amorphous Si50B25K25 oxide by r2SCAN+rVV10 (remark: a learned potential made the glass) → mean bond length 2.061 Å, formation energy -2.76 eV/atom
amorphous B58Ca37Al5 oxynitride with 44% N by r2SCAN+rVV10 (remark: a learned potential made the glass) → mean bond length 1.995 Å, formation energy -2.13 eV/atom